Computed values

Compound	Space group	Method	Reflectance dip wavelength [nm]	Reflectivity at the dip wavelength [%]
Y3AsSe2	P-3m1	DFT-r2SCAN	590	6
IrRuTiMg	F-43m, cubic	DFT-r2SCAN	530	46
SrCaPd2Ga2	P-3m1	DFT-r2SCAN	600	64
Ga2Ni3Ca2	C2/m, monoclinic	DFT-r2SCAN	460	43
MgZr3As4	Cmmm	DFT-r2SCAN	440	34
Ir6MgP4	P-6m2, hexagonal	DFT-r2SCAN	700	41
Co2BaN2	I4/mcm, tetragonal	DFT-r2SCAN	460	41
InFe4Y	F-43m, cubic	DFT-r2SCAN	700	48